At the DFT-LDA level, Mg$_{3}$Cu$_{2}$Sn$_{3}$ [Imm2, No. 44] (compare: mixture) shows a theoretical band gap in LDA of 0.00 eV.
According to DFT-LDA, K2Se5 [Cmcm] (compare: mixture) has a theoretical band gap in LDA of 0.17 eV.
According to DFT-LDA, YCu$_{2}$In [P6$_{3}$/mmc, No. 194] (compare: mixture) has a theoretical band gap in LDA of 0.00 eV.
At the DFT-LDA level, LiCu$_{2}$Si [Fm$\bar{3}$m, No. 225] (compare: elements) shows a theoretical band gap in LDA of 0.00 eV.
At the DFT-LDA level, CaY$_{2}$C$_{6}$ [C2/m, No. 12] (compare: mixture) shows a theoretical band gap in LDA of 0.00 eV.
When TiGe2 (Fddd) is measured, the band gap is 0 eV (metallic, no gap). At the DFT-LDA level, C49 titanium digermanide (compare: mixture) shows a theoretical band gap in LDA of 0.00 eV.
According to DFT-LDA, Fe$_{2}$B$_{3}$ [P6$_{3}$/mmc, No. 194] (compare: mixture) has a theoretical band gap in LDA of 0.00 eV.
According to DFT-LDA, BaCu [P6$_{3}$/mmc, No. 194] (compare: elements) has a theoretical band gap in LDA of 0.00 eV.
According to DFT-LDA, orthorhombic perovskite HoTiO$_{3}$ (compare: elements) (remark: 4f levels left out) has a theoretical band gap in LDA of 0.00 eV.
At the DFT-LDA level, InZrS$_{2}$ [R3m, No. 160] (compare: mixture) shows a theoretical band gap in LDA of 0.00 eV.